Simulation summary

[DFT (PBEsol)] AgAsO4Zn in I-4, +1.5% (001) biaxial strain: V/N = 14.5 A^3/atom
[optB88-vdW] IrNb5 in Cmmm: V/N = 17.5 A^3/atom
[HSE06+D3] S2Se4SiSn2 in P3m1, under an applied pressure of 1 GPa: V/N = 22.8 A^3/atom
[OFR2] SSe3Sn4 in R-3m: V/N = 25.7 A^3/atom
[MACE-MPA-0 (machine-learned potential)] Cd5MgO7Zn in Cm: V/N = 15.5 A^3/atom
[rVV10] InGa3P3As in R3m, -0.5% biaxial strain in the (0001) plane: V/N = 23.1 A^3/atom
[DFT (r2SCAN)] BHf2 in R3m: V/N = 16.3 A^3/atom
[DFT (LDA)] Ba2Bi2O5 in P2_1/c: V/N = 17.7 A^3/atom